Computed values

## CaAl2Te4 (No. 125)
r2SCAN+D4 results
CBM effective mass: 0.27 m_0

## Zr4Ta2C5 (C2/m), (110) surface, 9.3 Å film
r2SCAN results
mean nearest-neighbour distance: 2.165 Å
film thickness (nucleus to nucleus): 8.416 Å
minimum atomic pair distance r_min: 2.038 Å

## Hf2ZrAuN (No. 123)
HSE06 results
v_t (polycrystal): 2.796 km s⁻¹
θ_D from the mean sound velocity: 359.4 K

## Sc2GaTe (No. 63)
PET-OMat-S (machine-learned potential) results
ΔE_f: -0.9 eV/atom